Calculated properties

Formula	Space group	Method	Cell volume per atom [Å^3/atom]
Ba2Ag2Te3	C2/m	r2SCAN+rVV10	33